- amorphous InGaZnO4 of low density (5.53 g/cm³), O atom (bonded to 1 Ga and 2 Zn; 3.69 Å from the defect) at interstitial H (charge -1; as a hydroxyl; nearest metals Zn at 2.5 Å, Zn at 2.5 Å, Zn at 2.7 Å, Zn at 3.2 Å and Zn at 3.6 Å): HSE06 on r²SCAN geometries (remark: such values missed their lab check; a learned potential made the glass; it may ionize in a larger cell; metals trap two of the electrons, and in HSE06 such forms are almost never as stable as charge +1; includes a lasting rearrangement of the glass) C_Q(¹⁷O) 5.10 MHz